DFT results

Calculations on the (11-20) surface of GeSi5 (P3m1, trigonal) (H-terminated 3.9 Å slab) with HSE06@PBE yield an ionization potential (IP) of 5.5 eV.

Calculations on FePtNi2 (Imma, orthorhombic) with MACE-MPA-0 (machine-learned potential) (remark: without LO-TO splitting) yield a highest optical phonon frequency at Γ of 269 cm-1.